Simulation summary

With DFT (r2SCAN), we obtain for Pd5ZnAl2 (space group I4/mmm) a mean Bader charge (Pd) of -0.90 e, a mean Bader charge (Zn) of 0.52 e and a mean Bader charge (Al) of 2.00 e.
With r²SCAN+rVV10, we obtain for C₁₆H₁₂O₁₁U (space group P-1, No. 2) a mean Bader charge (U) of 3.11 e, a mean Bader charge (H) of 0.29 e, a mean Bader charge (C) of 0.40 e and a mean Bader charge (O) of -1.19 e.
Calculations on C7H5MgNO5 (space group P21/c) with r²SCAN+rVV10 yield a mean Bader charge (N) of -1.36 e, a mean Bader charge (H) of 0.31 e, a mean Bader charge (Mg) of 1.78 e, a mean Bader charge (C) of 0.66 e and a mean Bader charge (O) of -1.32 e.
With DFT (r2SCAN), we obtain for Al₂CoMn (space group P4/mmm, No. 123) a mean Bader charge (Mn) of -0.64 e, a mean Bader charge (Co) of -2.32 e and a mean Bader charge (Al) of 1.48 e.
With DFT (r2SCAN), we obtain for Pt2AuAl4 (space group C2/m) a mean Bader charge (Pt) of -3.12 e, a mean Bader charge (Au) of -1.60 e and a mean Bader charge (Al) of 1.96 e.
With r²SCAN+U, we obtain for MnZnMg₁₄O₁₆ (space group Pmmm, No. 47) a mean Bader charge (Mg) of 1.74 e, a mean Bader charge (Zn) of 1.30 e, a mean Bader charge (Mn) of 1.46 e and a mean Bader charge (O) of -1.70 e.
With DFT (r2SCAN), we obtain for Ir₃TbB₂ (space group P6/mmm, No. 191) a mean Bader charge (Tb) of 1.71 e, a mean Bader charge (Ir) of -0.60 e and a mean Bader charge (B) of 0.04 e.
Calculations on PbZnSiO4 (space group Pna21) with DFT (r2SCAN) yield a mean Bader charge (Pb) of 1.44 e, a mean Bader charge (Zn) of 1.36 e, a mean Bader charge (Si) of 3.30 e and a mean Bader charge (O) of -1.53 e.
Calculations on Al₂Tl₃F₉ (space group R-3c, No. 167) with DFT (r2SCAN) yield a mean Bader charge (Tl) of 0.91 e, a mean Bader charge (Al) of 2.63 e and a mean Bader charge (F) of -0.89 e.
With DFT (r2SCAN), we obtain for GaAg₂Sr (space group Pnma, No. 62) a mean Bader charge (Sr) of 1.37 e, a mean Bader charge (Ag) of -0.58 e and a mean Bader charge (Ga) of -0.20 e.
Calculations on CuNi₃ (space group Cmmm, No. 65) with DFT (r2SCAN) yield a mean Bader charge (Ni) of -0.01 e and a mean Bader charge (Cu) of 0.03 e.
With r²SCAN+rVV10, we obtain for MnMg₃Te₄ (space group P-4m2, No. 115) a mean Bader charge (Mg) of 1.60 e, a mean Bader charge (Mn) of 0.98 e and a mean Bader charge (Te) of -1.45 e.
With r²SCAN+rVV10, we obtain for ordered K₀.₅Na₁.₅AuSb (space group Pm, No. 6) a mean Bader charge (K) of 0.73 e, a mean Bader charge (Na) of 0.82 e, a mean Bader charge (Au) of -0.69 e and a mean Bader charge (Sb) of -0.91 e.
With DFT (r2SCAN), we obtain for La₂LiAsO₆ (space group C2/m, No. 12) a mean Bader charge (Li) of 0.90 e, a mean Bader charge (La) of 2.17 e, a mean Bader charge (As) of 2.85 e and a mean Bader charge (O) of -1.35 e.
Calculations on Na3Bi2UTe6 (space group C2/m) with r²SCAN+rVV10 yield a mean Bader charge (Na) of 0.85 e, a mean Bader charge (Bi) of 0.89 e, a mean Bader charge (U) of 1.72 e and a mean Bader charge (Te) of -1.01 e.
With DFT (r2SCAN), we obtain for Ga₁₇Zn₁₁Cu (space group Cm, No. 8) a mean Bader charge (Cu) of -0.22 e, a mean Bader charge (Zn) of -0.01 e and a mean Bader charge (Ga) of 0.02 e.